crystal, case, functional, remark, ΔE_ads for the molecularly adsorbed state (negative = stable) [eV]
a-HfO2 with an OH site density of 6.7 sites/nm², "tetrakis(dimethylamido)hafnium adsorbed on a full inhibitor layer of 1-hexyne (bound by BuCCH + OH* → C6H9* + H2O; 5.0 per nm²), less one molecule per cell,, cell footprint 1.19 nm²", ωB97M-V//r2SCAN+rVV10, not checked against measurements; one patch of a glass that a learned potential made, -1.00
pristine Mo(110), "AlCl3 adsorbed on a full inhibitor layer of butanethiol (bound by BuSH → C4H9S* + ½ H2; 5.9 per nm²), cell footprint 1.54 nm²", rev-vdW-DF2//r2SCAN+rVV10, not checked against measurements, -0.42
bare Ru(0001), "TiBr4 adsorbed on a full inhibitor layer of (dimethylamino)trimethylsilane (bound by SiMe3(NMe2) → SiC5H14N* + ½ H2; 1.9 per nm²), less one molecule per cell,, 1.57 nm² cell", r2SCAN+rVV10, not checked against measurements, -4.43
TiN(100) (clean surface), "(ethylcyclopentadienyl)(pyrrolyl)ruthenium adsorbed on a full inhibitor layer of acetic acid (bound by AcOH → C2H3O2* + ½ H2; 5.6 per nm²), cell footprint 1.78 nm²", optB88-vdW//r2SCAN+rVV10, not checked against measurements; its electronic state is in doubt, -0.73
(101)-oriented α-cristobalite SiO2 with single ≡Si–OH groups at a surface concentration of 4.9 nm⁻², "bis(ethylbenzene)molybdenum adsorbed, cell footprint 1.63 nm²", rev-vdW-DF2//r2SCAN+rVV10, not checked against measurements, -0.87
bare W(110), "MoF6 adsorbed on a full inhibitor layer of (dimethylamino)trimethylsilane (bound by SiMe3(NMe2) → SiC5H14N* + ½ H2; 2.0 per nm²), less one molecule per cell,, 1.48 nm² cell", optB88-vdW//r2SCAN+rVV10, not checked against measurements, -3.54
bare Cu(111), "triethylaluminium adsorbed on a full inhibitor layer of aniline (bound by aniline → C6H6N* + ½ H2; 5.4 per nm²), less one molecule per cell,, 1.48 nm² cell", optB88-vdW//r2SCAN+rVV10, not checked against measurements, -0.89